Computed values

We ran HSE06 on Nb4GeC2Sb in P-6m2, hexagonal and found that its density of states within about 0.2 eV of the Fermi level is 0.431 states/eV per atom.